DFT results

r2SCAN meta-GGA predicts that Sn2NiCa (space group P21/m) has a mean atomic volume of 22.9 Å^3/atom.
r2SCAN+U gives VNbO4 (space group C2/m) a total magnetic moment per atom of 0.00 μB/atom.
r2SCAN meta-GGA predicts that MgPt3B (space group C2) has a plasma energy ħω_p of 2.78 eV, a v_F,rms of 3.97 ×10⁵ m/s, an interconnect figure of merit ρλ of 27.2 ×10⁻¹⁶ Ω m², a lowest plasma frequency ω_p of 2.39 eV, a highest plasma frequency ω_p in any direction of 3.44 eV and a figure of merit ρλ along the optimal transport axis of 18.7 ×10⁻¹⁶ Ω m².
r2SCAN+rVV10 gives AcPr2Tl3S6 (space group C2/m) a hole effective mass perpendicular to the ab plane of 0.26 m_e, an a-axis hole mass m_h,a of 0.51 m_e and a hole eff. mass (b direction) of 0.51 m_e.
r2SCAN meta-GGA predicts that AlInHf4N2 (space group P-6m2) has a per-atom electron population of the occupied Hf(5d) states of 2.8, a DOS-weighted average of E − E_F over occupied Hf 5d states of -3.04 eV, a per-atom electron population of the occupied In(5s) states of 1.1, a DOS-weighted average of E − E_F over occupied In 5s states of -6.00 eV, a per-atom electron population of the occupied In(5p) states of 2.2 and a DOS-weighted average of E − E_F over occupied In 5p states of -3.23 eV.
r2SCAN+rVV10 shifted to the HSE06 gap gives PdH2S4O14 (space group P21/c) a n (λ = 589 nm, E at 9° to c) of 1.67, a refractive index n along [010] at λ = 589 nm of 1.69 and a refractive index n for 589 nm light polarised nearly normal to the b–c plane of 1.70.
r2SCAN meta-GGA gives CuPd2Y2 (space group C2/m) a density of states at the Fermi energy of 0.51 per eV per atom.
r2SCAN shifted to the HSE06 gap gives VAg7F12 (space group R-3) a n_⊥c (λ = 589 nm) of 1.24 and a refractive index along the c axis at 589 nm of 1.78.
r2SCAN+rVV10 gives PdF2 (space group P21/c) a main component V_zz of the EFG tensor at F of -14.4 ×10²¹ V/m² and an EFG asymmetry parameter η at the F site of 0.93.
r2SCAN meta-GGA predicts that Cu5PS4Cl2 (space group Amm2) has a calculated minimum direct energy gap of 1.66 eV.
r2SCAN meta-GGA predicts that Cu15Si4 (space group I-43d) has a real dielectric function ε_1(633 nm) of -4.6 and an imaginary dielectric function ε_2(633 nm) of 16.
r2SCAN meta-GGA gives SnFe6Y12 (space group Im-3) a bulk modulus of 55 GPa.
r2SCAN+rVV10 gives K2CuCrSe4 (space group Fddd) a formation energy from the elements of -0.84 eV atom⁻¹.
r2SCAN meta-GGA predicts that GaZn2Zr2 (space group Cmmm) has an average partial charge on zirconium by Bader partitioning of 1.18 e, an average partial charge on zinc by Bader partitioning of -0.73 e and an average partial charge on gallium by Bader partitioning of -0.90 e.
r2SCAN meta-GGA predicts that Ga2Au10Sr (space group Fmmm) has a reflectance at 450 nm of 64 %, a reflectance at 550 nm of 74 %, a reflectance at 633 nm of 75 % and a reflectance at 650 nm of 75 %.
r2SCAN+U predicts that CoZnF5 (space group P21/c) has a magnitude of the Co quadrupole coupling constant of 188 MHz and a Co NQR frequency ν_NQR (highest line) of 40.1 MHz.
r2SCAN+rVV10 predicts that Au2Sr8N (space group C2/m) has a main component V_zz of the EFG tensor at N of 1.93 ×10²¹ V/m², an EFG asymmetry parameter η at the N site of 0.20, a magnitude of the N quadrupole coupling constant of 0.952 MHz and a N NQR frequency ν_NQR (highest line) of 0.760 MHz.
r2SCAN meta-GGA predicts that Ba2Cs2TeO6 (space group C2/m) has a calculated minimum direct energy gap of 2.70 eV and a calculated energy gap including spin-orbit interaction of 2.70 eV.
r2SCAN+U predicts that α-CuNa2P2O7 has an energy above the ground-state hull of 0.0 meV/atom and a ρ of 3.13 g/cm^3.
HSE06 hybrid DFT predicts that Cs2PdPt3O6 (space group R-3m) has a calculated energy gap of 1.13 eV.
r2SCAN meta-GGA predicts that GaCo3Mg2 (space group P63/mmc) has a reflectance at 450 nm of 54 %, a reflectance at 550 nm of 51 %, a reflectance at 633 nm of 57 % and a reflectance at 650 nm of 59 %.
HSE06 hybrid DFT gives KFe3(SO4)2(OH)6 (space group R-3m) a maximum magnitude of the atomic-sphere moment μ(Fe) of 4.09 μ_B.
r2SCAN meta-GGA predicts that Sc2Pd3Ge2 (space group C2/m) has a shear modulus G of 46.4 GPa, a Young modulus of 124 GPa, a Poisson's ratio of 0.33, a ρ of 7.75 g/cm^3, a bulk modulus B of 123 GPa and an elastic anisotropy index Aᵁ of 0.96.
r2SCAN meta-GGA gives Bi2YO4Se (space group P4/mmm) a density of states at the Fermi energy of 0.20 per eV per atom.
r2SCAN meta-GGA predicts that Ni2TiB4 (space group Immm) has a reflectance at 450 nm of 47 %, a reflectance at 550 nm of 52 %, a reflectance at 633 nm of 60 % and a reflectance at 650 nm of 61 %.
r2SCAN+rVV10 gives MnVSe4 (space group C2/m) a saturation magnetization of 0.39 T and a spin polarisation at the Fermi level of 60 %.
r2SCAN meta-GGA gives PbTl2Ca7N2 (space group Cmmm) a density of states at the Fermi energy of 0.39 per eV per atom.
r2SCAN meta-GGA predicts that Sr4Pd3Au (space group Pmm2) has a color coordinate L* of 74, an a* value of 1, a color parameter b* of 5 and a chroma in the CIE L*a*b* colour space of 5.
r2SCAN meta-GGA gives RhLi2Rb2O4 (space group C2/m) a mean atomic volume of 12.8 Å^3/atom.
r2SCAN meta-GGA gives Ca3Ge4 (space group P63/m) a VB1–VB2 splitting of 0.03 eV.
r2SCAN meta-GGA predicts that ScTa2O6 (space group P321) has an average Bader volume of Sc of 8.4 Å³, an average Bader volume of Ta of 9.7 Å³ and an average Bader volume of O of 12.7 Å³.
r2SCAN+rVV10 gives SnLa3S2 (space group Immm) a Fermi-level DOS including spin-orbit effects of 0.38 per eV per atom.